Computed values

With RPBE, we obtain for cubic ZnTe in F4̄3m (under (111)[11̄0] shear, all other stress components relaxed) (remark: not checked against measurements; another distortion may set in much earlier) a critical engineering shear strain at the stress peak of 38.5 %. Calculations on the dissociation of adsorbed Ru(PF₃)₂ into adsorbed Ru(PF₃) and PF₃ on the Ru/Si-terminated (110) surface of CsCl-structured RuSi bearing 14.4 Si atoms per nm² (in-plane cell area 0.97 nm²) with r²SCAN+rVV10//rev-vdW-DF2 (remark: the same calculation in rev-vdW-DF2 missed its lab check on clean surfaces' barriers; the surface itself rearranges; the layer rearranges into a higher form than its reference, and a lower one may exist; the barrier may be too high, as the path starts above the reactants' lowest state) yield an energy barrier for the surface reaction from the adsorbed initial state of 1.62 eV. Calculations on Mn substituting for Al at the coincidence interface of Al-terminated θ-CuAl2(001) with Ti(0001) (1 solute per 1.08 nm², 3:15 surface unit cell match, twist angle 15°, Ti strain 0.1% and -3.6%) with PBEsol (remark: not checked against measurements; an idealized interface, with no sites tried inside the Ti; the partner has distorted; the interface was relaxed in a higher electronic state) yield an E_seg at the most stable segregation site, relative to a substitutional site in bulk CuAl₂ (negative if bound) of -0.11 eV. Calculations on Se on O's site in α-MoO3 in Pnma (on the 4c site with 1 Mo neighbours at a mean 1.67 Å, in the growth that favours it most, with chemical potentials relative to the elements of 0 eV for Se and -1.59 eV for O) with r²SCAN+rVV10 with HSE06 band edges (remark: not converged with the cell's size; a lower state may be missing; not checked against measurements) yield a ΔEf(q = +5) with the Fermi energy at the VBM of -6.50 eV. With PBEsol, we obtain for the band of the Si-O stretch of OH bonded to Si (mixed with the bend of OH bonded to Si; motion of the slab's own bonds; 5 modes per cell) at the reacting site before the step O-H* + SiH3(NiPr2) → O-SiH3* + HNiPr2 on (101) surface of α-cristobalite SiO₂ with 4.9 Q³ silanols/nm² (in-plane cell area of 1.6 nm²) an average length of the bonds undergoing the stretching vibration of 1.641 Å. With r2SCAN, we obtain for the B-Ca pair (B(Ga)–Ca(Ga)) in hexagonal GaN (charge -1, Cs symmetry, local vibrational mode: the 7th highest of 8 found about its light atoms, in a phonon gap) (remark: the structure may be metastable in r2SCAN) a mode kinetic energy fraction on the defect B of 0.22, a fraction of the mode's kinetic energy on an N atom 1.56 Å from the defect's B (larger fraction of 2 such atoms) of 0.14, a KE(N)/KE(mode) for N at 1.56 Å from defect B (lower ratio of 2 such atoms) of 0.13, a squared amplitude of the normalized mass-weighted eigenvector on a N atom close to the defect of 0.13, a squared amplitude of the normalised mass-weighted eigenvector on one N atom at a distance of 1.46 Å from the defect B of 0.12 and a squared amplitude of the normalized mass-weighted eigenvector on a Ca atom close to the defect of 0.08. With r2SCAN, we obtain for interstitial carbon near the interfaces of SiO₂ on the polar basal faces of 4H-SiC (2.1 Å into the amorphous SiO2 from interface 1, the Si face, (0001), of 4H-SiC against SiO2, bonded to 1 O at charge +2, bonded to 1 H + 1 O + 1 Si at charge -1) (remark: one site in one model; one charge is only metastable; the defect moves or rebonds away from this site; the same calculation in HSE06 missed its lab check) an E(0/-1) − EV in terms of the 4H-SiC valence band edge of 3.08 eV. Calculations on a Ga atom (neighbours O at 1.87, 1.93, 1.97 and 2.02 Å; H at 1.67 Å; nearest metal Ga at 2.82 Å; 1.67 Å from the defect) at an O vacancy with two H 3.9 and 4.1 Å away (charge 0; as two H on metals; the missing O was bonded to 3 Ga; the metals nearest to the vacant site are Ga at 2.1 Å, Ga at 2.1 Å, Ga at 2.8 Å, Ga at 2.9 Å and Ga at 2.9 Å) in amorphous ternary oxide containing indium and gallium in a mole ratio of 1 to 5 with r2SCAN (remark: not checked against measurements; a learned potential made the glass; includes a lasting rearrangement of the glass; with the core hole its sign may differ) yield an initial-state ΔBE(Ga 1s) vs. the Ga mean in the defect-free film of -0.15 eV and an initial-state ΔBE(Ga 1s) vs. the same atom without the defect of -0.63 eV. Calculations on an O atom (bonded to 3 Ga; 3.60 Å from the defect) at interstitial H (charge -1; as a hydroxyl; nearest metals Ga at 2.6 Å, Ga at 2.6 Å, In at 2.6 Å, Ga at 2.6 Å and In at 2.7 Å) in amorphous In-Ga-Zn oxide (In:Ga:Zn = 3:2:1) with r2SCAN (remark: such values missed their lab check; a learned potential made the glass; it may ionize in a larger cell; metals trap two of the electrons, and in HSE06 such forms are almost never as stable as charge +1) yield an electric quadrupole coupling constant C_Q of the O-17 nucleus of 6.02 MHz and a quadrupolar asymmetry of 0.15. With TASK on r²SCAN geometries, we obtain for GaAlAs2 (P-4m2) with Te on 6.25% of the As sites (1.4×10²¹ cm⁻³) (ordered alloy, periodic array of neutral dopants, at the undoped r2SCAN lattice, no spin-orbit coupling) (remark: the same calculation in HSE06 missed its lab check; the sampled k-points may miss some valleys) an εF − εv of 2.577 eV, an optical effective mass of electrons m*_opt of 0.382 m₀ and an ωp (unscreened) of 2.22 eV. Calculations on Na substituting for Ga (Na(Ga)) in zinc-blende GaAs (total magnetization (μB): 1 for q = -1, 0 for q = -2) with DD-r²SCAN yield a transition level ε(−1/−2) measured from the VBM of 0.52 eV and a transition level ε(−1/−2) measured down from the CBM of 0.83 eV. With HSE06, we obtain for an As vacancy plus H close to the interface between Al₂O₃ and the cation-terminated (001) face of In₀.₅Ga₀.₅As (In₀.₅Ga₀.₅As side, 4.9 Å from interface 1, i.e. the upper (001) face of In₀.₅Ga₀.₅As with cation termination meeting Al₂O₃) (remark: one site in one model; one charge is only metastable; this method missed its lab check) a +2/+1 CTL relative to the In₀.₅Ga₀.₅As VBM of 0.54 eV. With rev-vdW-DF2, we obtain for a single Sb adatom on bare RuAl(110) a nearest Ru neighbor distance in the transition-state geometry of the most favorable hop of 2.57 Å, a height above the topmost atom of the clean surface at the saddle point of the lowest-barrier hop of 2.13 Å, a Bader charge at the saddle point for the most favorable hop of -0.21 e and an abs(ms) of the adatom from Hirshfeld partitioning, saddle point of the lowest-barrier hop of 0.00 μB. With LAK on r²SCAN geometries, we obtain for an O atom (bonded to 1 In, 1 Ga and 1 Zn; 3.41 Å from the defect) at interstitial H (charge -1; as a hydroxyl; nearest metals Zn at 2.4 Å, Ga at 2.5 Å, In at 2.6 Å, Zn at 2.7 Å and Zn at 2.7 Å) in a-InGaZnO (In:Ga:Zn = 1:4:1) (remark: such values missed their lab check; a learned potential made the glass; it may ionize in a larger cell; metals trap two of the electrons, and in HSE06 such forms are almost never as stable as charge +1) an electric quadrupole coupling constant C_Q of the O-17 nucleus of 4.42 MHz. With HSE06 ΔSCF on r²SCAN+rVV10 geometries, we obtain for a Ta atom (bonded to 5 Cl, and to F of the surface) of intact adsorbed TaCl5 on amorphous HfO₂ with a surface fluorine density of 6.7 nm⁻² (surface coverage 0.84 nm⁻²) (remark: its lab check passed, but had no case like this; one small patch, and a learned potential made the glass; the surface is metastable, as it has a lower form; its calibration, in a metal, may not carry over; less sure, as electrons probably drifted into a level that the hole pulls down; less sure for a transition metal in a compound) a Ta 4f7/2 BE (vs. E_vac of the adsorbate-free surface, one-point calibration to experiment) of 33.70 eV. Calculations on a single H atom adsorbed on Mo(211) with RPBE (remark: not checked against measurements) yield an E_ads (vs. isolated atom, negative = bound) of -2.977 eV. With r²SCAN+rVV10//rev-vdW-DF2, we obtain for the reaction Co(Me-amd)2* → Co(Me-amd)* + Me-amd* on Si-terminated CoSi2(111) precovered with 16.1 Si per nm² (1.49 nm² cell, Me-amd: N,N'-dimethylacetamidinate) (remark: the same calculation in rev-vdW-DF2 missed its lab check on clean surfaces' barriers; the saddle has no imaginary mode on a rigid slab; may be bound too weakly, as this method favours another spin) an energy barrier for the surface reaction from the adsorbed initial state of 0.93 eV and a TS energy vs. gas-phase reactant of -3.11 eV. Calculations on one impact of a neutral 25 eV Ne atom on clean Cu(111) (incidence: normal, impact parameters: 0.71 Å and 1.90 Å (two first-layer Cu atoms), slab temperature: 0 K, depth origin: topmost host atom, positive downward) with r²SCAN molecular dynamics (remark: the pseudopotentials make the closest collision's repulsion too low; one trajectory, not a mean) yield a depth of the incident particle at 28.4 fs of -0.67 Å, a depth of the incident particle at 36.7 fs of -0.99 Å, a depth of the incident particle at 44.2 fs of -1.49 Å, a depth of the incident particle at 51.3 fs of -2.02 Å, a depth of the incident particle at 65 fs of -3.10 Å and a depth of the incident particle at 71.9 fs of -3.64 Å. With HSE06, we obtain for C on Ge's site next to N on Ge's site in diamond-cubic Ge in Fd-3m (in its lowest form at each charge) a transition level ε(0/−1) measured from the VBM of 0.34 eV, a pressure derivative of the (0/-1) level position above the valence-band maximum of -5 meV/GPa and a pressure coefficient of the depth of the (0/-1) charge transition level below the conduction band edge of 56 meV/GPa. Calculations on Zr diffusion by exchange with a vacancy in cubic HfC in Fm3̄m (substituting for Hf, as a complex with a vacant Hf site) with optB86b-vdW on r²SCAN geometries (remark: not checked against measurements) yield an Eb(solute–vacancy), with Eb > 0 for attraction of 0.06 eV. With HSE06, we obtain for an O vacancy near an interface of the ZrO₂/SiO₂/Si(001) stack (second SiO₂/ZrO₂ interface (3), 2.3 Å into the amorphous SiO₂, at a site bonded to 2 Si) (remark: one site in one model; shallow levels aren't counted; includes a wider rearrangement of the stack) an equilibrium charge state at EF = E_VBM of Si of 2 e and an equilibrium charge state at EF = EC in Si of 0.00 e. With r²SCAN+rVV10, we obtain for cation-codoped polar orthorhombic Hf₀.₅Zr₀.₅O₂ containing Ba (6.25% of cation sites) and W (6.25% of cation sites) (cell relaxed to zero stress, single Hf₁₄Zr₁₄Ba₂W₂O₆₄ SQS, all units switched together via the tetragonal structure) (remark: this method missed its lab check; the tetragonal structure is distorted; real films switch at far lower fields) an Ec (intrinsic, max. path slope, forward) of 10.3 MV/cm and an intrinsic Ec from the steepest slope of the path (backward) of 12.0 MV/cm. With r²SCAN+rVV10 on r²SCAN geometries, we obtain for cleavage on the (211) plane of CoAl in Pm-3m (cut between atomic planes 1.15 Å apart, with Co and Al outermost on both sides) (remark: not checked against measurements) an ideal work of separation to form two surfaces relaxed with (1×1) periodicity of 6.32 J m-2. With HSE06, we obtain for the Be-vacancy pair (Be(B)–Va(N)) in hexagonal BN (at the measured lattice, charge +1, spin 1/2, about Cs symmetry, nucleus: B with 3 N at 1.40 to 1.48 Å, 2.57 Å from the atom with the most spin, mean of 2 alike) (remark: this charge is never the stable one) a ¹¹B quadrupolar coupling constant CQ of 3.62 MHz, a η_EFG of 0.43, a N↑ − N↓ in the atom's Voronoi cell of 0.003 electrons, an atomic s spin population ρs (PAW sphere) of 0.001 electrons and a net p-electron spin within the atom's projector augmented-wave sphere of 0.002 electrons.